Calculated properties

When PbSnP2S6 (P21) is calculated with the Bethe-Salpeter equation (on r2SCAN's bands), the Bethe-Salpeter binding energy Eb of the first singlet exciton is 0.145 eV, the energy difference ΔE between the first non-dark singlet state and the lowest singlet state is 27 meV and the E(S1) − E(T1) is 42.7 meV.
When monoclinic intermetallic Ho2RuPt (P21/m) is calculated with r²SCAN, the density ρ is 11.72 g cm⁻³, the energy relative to competing phases is 104 meV atom⁻¹ and the density of states at the Fermi energy is 0.70 per eV per atom.